DFT results

r2SCAN with semicore states run on amorphous InGaZnO4, Zn atom (bonded to 4 O at 1.93 to 2.03 Å), defect-free, quenched sample 5 (remark: such values missed their lab check; a learned potential made the glass) finished: ⁶⁷Zn NMR quadrupolar coupling parameter C_Q = -21.6 MHz